Simulation summary

We ran DFT-r2SCAN on Ni3Pt [Pmmm] and found that its average interband ε₂ between 800 and 2500 nm is 40.

We ran DFT-r2SCAN on Co₅Ge₇ [I4mm] and found that its average interband ε₂ between 800 and 2500 nm is 29.

We ran DFT-r2SCAN on La₃Rh₄Al₂ [C2/m] and found that its average interband ε₂ between 800 and 2500 nm is 37.

We ran DFT-r2SCAN on Ba₂Pt₅Ag₅ [Pmmm] and found that its average interband ε₂ between 800 and 2500 nm is 15.

When Ta₂CuGa₃ [P6₃/mmc] is calculated with DFT-r2SCAN, the average interband ε₂ between 800 and 2500 nm is 35.

When Sr2TiRh4As3 [P-4m2] is calculated with DFT-r2SCAN, the average interband ε₂ between 800 and 2500 nm is 24.

We ran DFT-r2SCAN on LaNiRhGe₂ [I4̄m2] and found that its average interband ε₂ between 800 and 2500 nm is 24.

We ran DFT-r2SCAN on LaNi2PN [Cmcm] and found that its average interband ε₂ between 800 and 2500 nm is 28.

We ran r2SCAN+rVV10 on La₄Ni₃Sb₈ [I4̄2m] and found that its average interband ε₂ between 800 and 2500 nm is 32.

When ScCoIn₅ [P4/mmm] is calculated with DFT-r2SCAN, the average interband ε₂ between 800 and 2500 nm is 29.

We ran DFT-r2SCAN on Sc₄Ni₃Ga₁₆ [P4/mmm] and found that its average interband ε₂ between 800 and 2500 nm is 42.

We ran DFT-r2SCAN on ScCrRu₄Ga₂ [P4/mmm] and found that its average interband ε₂ between 800 and 2500 nm is 34.

When MgNiSi3 [Cmmm] is calculated with DFT-r2SCAN, the average interband ε₂ between 800 and 2500 nm is 25.

When Ba₂CaPt₄Sb₃ [P4̄m2] is calculated with r2SCAN+rVV10, the average interband ε₂ between 800 and 2500 nm is 22.

We ran DFT-r2SCAN on Ta₂V₃Ge [R3̄m] and found that its average interband ε₂ between 800 and 2500 nm is 50.

We ran DFT-r2SCAN on Sc₂Ir₅SiB₂ [P4/mbm] and found that its average interband ε₂ between 800 and 2500 nm is 19.